First-principles data

Within LDA, hexagonal ordered TiSi₀.₅Sn₀.₅ (space group P-6m2) is found to have an electronic density of states near the Fermi level (within about 0.2 eV) of 0.823 states/eV per atom and a mean magnitude of the group velocity on the Fermi surface of 3.901 10⁵ m/s.

TiMoIr3Co3 (space group P-4m2) (+1% biaxial strain in the (001) plane) was studied in LAK, where its electronic density of states near the Fermi level (within about 0.2 eV) equals 0.530 states/eV per atom, its total energy per atom referenced to zero strain equals 3.562 meV/atom and its half-trace of the in-plane stress tensor (compression negative) equals 4.253 GPa.

Within optB86b-vdW, WMoSi4 (space group P4/mmm) is found to have an electronic density of states near the Fermi level (within about 0.2 eV) of 0.087 states/eV per atom.

CuAl (space group P-6m2) (-2.25% uniaxial strain along [0001]) was studied in PBEsol, where its electronic density of states near the Fermi level (within about 0.2 eV) equals 0.255 states/eV per atom and its mean magnitude of the group velocity on the Fermi surface equals 8.367 10⁵ m/s.

orthorhombic Si₄WZr (space group Amm2) (constrained to the TiWSi₄ lattice) was studied in PBE, where its electronic density of states near the Fermi level (within about 0.2 eV) equals 0.433 states/eV per atom.

tetragonal NiPtRu₂ (space group P4/mmm) (+1.2% [100] uniaxial strain) was studied in PBEsol, where its electronic density of states near the Fermi level (within about 0.2 eV) equals 1.645 states/eV per atom, its mean magnitude of the group velocity on the Fermi surface equals 3.067 10⁵ m/s, its total energy per atom referenced to zero strain equals 1.605 meV/atom and its stress along the uniaxial loading direction (positive for tension) equals 3.636 GPa.

Within PBE, trigonal ordered W₀.₅Mo₀.₅N (space group P3m1) (-3% (0001) biaxial strain, out-of-plane dimension fixed) is found to have an electronic density of states near the Fermi level (within about 0.2 eV) of 0.335 states/eV per atom, a total energy per atom referenced to zero strain of 53.13 meV/atom and a half-trace of the in-plane stress tensor (compression negative) of -29.60 GPa.

Within PBE, tetragonal CuO₄Sn₃ (space group P4mm) is found to have an electronic density of states near the Fermi level (within about 0.2 eV) of 0.213 states/eV per atom.